Calculated properties

bond scission of adsorbed RuOF₃ that gives RuF₃* and O* on ruthenium (0001) | harmonic transition-state theory on rev-vdW-DF2 (remark: this method missed its lab check on barriers) | log10 of the forward rate constant in s⁻¹ at 200 °C 9.1 | log10 of the forward rate constant in s⁻¹ at 300 °C 9.8 | log10 of the forward rate constant in s⁻¹ at 400 °C 10.3 | log10(k_rev/s⁻¹) at 300 °C, per site at unit coverages 2.7